{"compound": "ZnSn2SiO5", "space_group": "No. 4", "method": "r²SCAN+rVV10", "density [g/cm³]": 4.97, "energy above competing phases [meV/atom]": 173, "cohesive energy [eV/atom]": 4.95}
{"compound": "SrMn7O8", "space_group": "No. 4", "method": "r²SCAN+U", "density [g/cm³]": 4.49}